| Compound | Symmetry | System | Functional | Result |
|---|---|---|---|---|
| ordered GaAs₀.₅Sb₀.₅ | P4/nmm, #129 | same cell size and shape as In₂AsSb | rMS-RPBEl | DOS near EF (about ±0.2 eV) 0.404 states/eV per atom |
| VIr | P21/m | on the lattice of NbIr | r2SCAN meta-GGA | DOS near EF (about ±0.2 eV) 0.900 states/eV per atom; average Fermi velocity 3.117 10⁵ m/s; orientationally averaged unscreened plasma frequency 4.065 eV; ρ0λ averaged over transport directions 10.92 10⁻¹⁶ Ω m² |